DFT results

| Crystal | Symmetry | System | Method | Remark | Directional harmonic mean hole mass ⟨1/m_h*⟩⁻¹ [mₑ] |
|---|---|---|---|---|---|
| ordered In0.5Ga0.5AlO3 | Cm | +1.5% uniaxial strain along [001], other dimensions held | LDA | doubtful | 1.101 |